[MACE-MPA-0 (machine-learned potential)] ZrTiW12 (Cmmm): formation energy = 0.01 eV/atom